Crystal  Space group  System  Functional  Vacuum work function [eV]
HfVSi  P4/nmm  (111) surface  r2SCAN  4.4
Y$_{5}$SnTe$_{5}$  C2/m  (101) slab  r2SCAN+rVV10  3.6
Ni$_{2}$ZnP  Pnma  (301) slab, spin-paired calculation  r2SCAN  4.7
CaMg$_{11}$Al  C2/m  (111) slab  r2SCAN  3.5
Ti$_{4}$MoIr$_{3}$  I4/mmm  (114) slab  r2SCAN  4.6
Tb$_{2}$PdAg  Fm-3m  (211) slab  r2SCAN  3.2
Zr$_{4}$N$_{3}$  C2/m  (001) slab  r2SCAN  3.4
Y$_{5}$Te$_{3}$  Pnma  (011) slab  r2SCAN  3.2